First-principles data

## AcHgO<sub>6</sub>I (No. 149)
AM05 results
electron effective mass m*: 0.43 m₀

## Ta<sub>2</sub>B (No. 160)
r2SCAN results
DOS within ~0.2 eV of E<sub>F</sub>: 0.567 states/eV per atom
unscreened plasma energy averaged over polarisation directions: 3.771 eV
unscreened plasma energy in the basal plane: 4.470 eV
c-axis Drude plasma frequency: 1.643 eV
ρ<sub>0λ</sub> averaged over transport directions: 14.16 10⁻¹⁶ Ω m²
ab-plane ρ × λ: 10.27 10⁻¹⁶ Ω m²